Calculated properties

- reduced-density amorphous InGaZnO₄ (ρ = 5.53 g cm⁻³), Zn atom (bonded to 4 O; 3.13 Å from the defect) at an O vacancy (charge +2; the missing O was bonded to 2 In and 2 Zn; nearest metals In at 2.0 Å, Zn at 2.5 Å, In at 2.6 Å, Zn at 3.1 Å and Zn at 3.3 Å): HSE06 on r2SCAN geometries (remark: such values missed their lab check; a learned potential made the glass; includes a lasting rearrangement of the glass; the sign means little, as η is near 1) ⁶⁷Zn quadrupolar coupling constant C_Q -18.9 MHz